{"formula": "WCa₂SrO₆", "sg": "#146", "xc": "DFT (r2SCAN)", "modulus of elasticity in shear [GPa]": 47.7, "tensile modulus [GPa]": 125, "Poisson's ratio": 0.31, "density [g/cm3]": 5.23, "B [GPa]": 108, "universal anisotropic index": 0.51}
{"formula": "YRhCu4", "sg": "Cmmm", "xc": "DFT (r2SCAN)", "modulus of elasticity in shear [GPa]": 59.8, "tensile modulus [GPa]": 157, "Poisson's ratio": 0.31, "density [g/cm3]": 8.33, "B [GPa]": 141, "universal anisotropic index": 0.13}
{"formula": "InAu₂Ca₅", "sg": "#140", "xc": "DFT (r2SCAN)", "modulus of elasticity in shear [GPa]": 17.0, "tensile modulus [GPa]": 44.4, "Poisson's ratio": 0.30, "density [g/cm3]": 5.01, "B [GPa]": 37.2, "universal anisotropic index": 0.51}
{"formula": "Co₅Ba₅O₁₄", "sg": "#5", "xc": "r²SCAN+U", "modulus of elasticity in shear [GPa]": 54.6, "tensile modulus [GPa]": 140, "Poisson's ratio": 0.28, "density [g/cm3]": 6.06, "B [GPa]": 107, "universal anisotropic index": 0.34}
{"formula": "YSc2AlC", "sg": "P4/mmm", "xc": "DFT (r2SCAN)", "modulus of elasticity in shear [GPa]": 80.4, "tensile modulus [GPa]": 189, "Poisson's ratio": 0.17, "density [g/cm3]": 3.62, "B [GPa]": 96.9, "universal anisotropic index": 0.07}
{"formula": "NiErSi₂", "sg": "#63", "xc": "DFT (r2SCAN)", "modulus of elasticity in shear [GPa]": 72.2, "tensile modulus [GPa]": 184, "Poisson's ratio": 0.27, "density [g/cm3]": 7.43, "B [GPa]": 135, "universal anisotropic index": 0.30}
{"formula": "Ti2IrAuAl2", "sg": "P-6m2", "xc": "DFT (r2SCAN)", "modulus of elasticity in shear [GPa]": 57.8, "tensile modulus [GPa]": 155, "Poisson's ratio": 0.34, "density [g/cm3]": 9.57, "B [GPa]": 155, "universal anisotropic index": 0.64}
{"formula": "moskvinite-(Y) (YNa₂KSi₆O₁₅)", "xc": "DFT (r2SCAN)", "modulus of elasticity in shear [GPa]": 38.4, "tensile modulus [GPa]": 96.8, "Poisson's ratio": 0.26, "density [g/cm3]": 2.84, "B [GPa]": 64.4, "universal anisotropic index": 0.54}
{"formula": "Nb₃B₃C", "sg": "#63", "xc": "DFT (r2SCAN)", "modulus of elasticity in shear [GPa]": 202, "tensile modulus [GPa]": 491, "Poisson's ratio": 0.22, "density [g/cm3]": 7.32, "B [GPa]": 287, "universal anisotropic index": 0.11}
{"formula": "KSmGeSe4", "sg": "P21", "observed": "KSmGeSe4 (monoclinic): density = 4.76 g/cm³ (X-ray density)", "xc": "r²SCAN+rVV10", "modulus of elasticity in shear [GPa]": 15.0, "tensile modulus [GPa]": 37.8, "Poisson's ratio": 0.25, "density [g/cm3]": 4.81, "B [GPa]": 24.7, "universal anisotropic index": 0.84}
{"formula": "Zn₄SrGe₃", "sg": "#123", "xc": "DFT (r2SCAN)", "modulus of elasticity in shear [GPa]": 31.8, "tensile modulus [GPa]": 82.5, "Poisson's ratio": 0.30, "density [g/cm3]": 6.12, "B [GPa]": 67.4, "universal anisotropic index": 0.44}
{"formula": "ZnRh₄Si₂", "sg": "#123", "xc": "DFT (r2SCAN)", "modulus of elasticity in shear [GPa]": 99.3, "tensile modulus [GPa]": 260, "Poisson's ratio": 0.31, "density [g/cm3]": 9.37, "B [GPa]": 229, "universal anisotropic index": 0.26}
{"formula": "MgPd2CuGa2", "sg": "P-3m1", "xc": "DFT (r2SCAN)", "modulus of elasticity in shear [GPa]": 34.6, "tensile modulus [GPa]": 92.0, "Poisson's ratio": 0.33, "density [g/cm3]": 8.38, "B [GPa]": 88.4, "universal anisotropic index": 1.8}
{"formula": "In₃Se₄", "sg": "#166", "xc": "r²SCAN+rVV10", "modulus of elasticity in shear [GPa]": 20.0, "tensile modulus [GPa]": 51.5, "Poisson's ratio": 0.29, "density [g/cm3]": 6.22, "B [GPa]": 37.0, "universal anisotropic index": 1.2}
{"formula": "GaHf₂Ge", "sg": "#11", "xc": "DFT (r2SCAN)", "modulus of elasticity in shear [GPa]": 81.5, "tensile modulus [GPa]": 204, "Poisson's ratio": 0.25, "density [g/cm3]": 11.4, "B [GPa]": 138, "universal anisotropic index": 0.92}
{"formula": "La3AsTe2", "sg": "P-3m1", "xc": "r²SCAN+rVV10", "modulus of elasticity in shear [GPa]": 33.4, "tensile modulus [GPa]": 85.4, "Poisson's ratio": 0.28, "density [g/cm3]": 6.41, "B [GPa]": 63.9, "universal anisotropic index": 2.4}
{"formula": "ZnHgTe₂", "sg": "#26", "xc": "r²SCAN+rVV10", "modulus of elasticity in shear [GPa]": 17.8, "tensile modulus [GPa]": 47.4, "Poisson's ratio": 0.33, "density [g/cm3]": 6.93, "B [GPa]": 47.0, "universal anisotropic index": 0.31}
{"formula": "Ca₂BN₂H", "sg": "#62", "observed": "density = 2.365 g/cm³ (orthorhombic, calculated from X-ray cell)", "xc": "DFT (r2SCAN)", "modulus of elasticity in shear [GPa]": 26.5, "tensile modulus [GPa]": 70.9, "Poisson's ratio": 0.34, "density [g/cm3]": 2.39, "B [GPa]": 72.1, "universal anisotropic index": 1.7}
{"formula": "Sc₃As₂P", "sg": "#164", "xc": "DFT (r2SCAN)", "modulus of elasticity in shear [GPa]": 63.5, "tensile modulus [GPa]": 156, "Poisson's ratio": 0.23, "density [g/cm3]": 4.38, "B [GPa]": 95.3, "universal anisotropic index": 0.35}
{"formula": "La2Mo2N5", "sg": "P4/mmm", "xc": "DFT (r2SCAN)", "modulus of elasticity in shear [GPa]": 104, "tensile modulus [GPa]": 266, "Poisson's ratio": 0.28, "density [g/cm3]": 7.34, "B [GPa]": 194, "universal anisotropic index": 0.53}
{"formula": "Rh₆ZrY₅", "sg": "#71", "xc": "DFT (r2SCAN)", "modulus of elasticity in shear [GPa]": 32.9, "tensile modulus [GPa]": 90.7, "Poisson's ratio": 0.38, "density [g/cm3]": 8.15, "B [GPa]": 124, "universal anisotropic index": 0.16}
{"formula": "C24H16Cu2FeI4N8", "sg": "P-1", "xc": "r²SCAN+rVV10", "modulus of elasticity in shear [GPa]": 7.8, "tensile modulus [GPa]": 20.7, "Poisson's ratio": 0.33, "density [g/cm3]": 2.72, "B [GPa]": 18.5, "universal anisotropic index": 2.7}
{"formula": "Bi₂SbTe₃", "sg": "#164", "xc": "r²SCAN+rVV10", "modulus of elasticity in shear [GPa]": 20.2, "tensile modulus [GPa]": 50.0, "Poisson's ratio": 0.24, "density [g/cm3]": 7.47, "B [GPa]": 29.7, "universal anisotropic index": 2.1}
{"formula": "NiCo₉W₂", "sg": "#123", "xc": "DFT (r2SCAN)", "modulus of elasticity in shear [GPa]": 129, "tensile modulus [GPa]": 332, "Poisson's ratio": 0.29, "density [g/cm3]": 11.9, "B [GPa]": 258, "universal anisotropic index": 0.83}